Simulation summary

Formula	System	Method	Nearest-neighbour distance d_NN of Pb (neighbour: Te), charge +2 [Å]	off-centre displacement of the Pb atom at charge +2 [Å]	Nearest-neighbour distance d_NN of Pb (neighbour: Te), charge +1 [Å]	off-centre displacement of the Pb atom at charge +1 [Å]
zinc blende cadmium telluride	lead on the cadmium site (Pb_Cd)	DD-RSH-CAM	2.87	0.05	2.97	0.01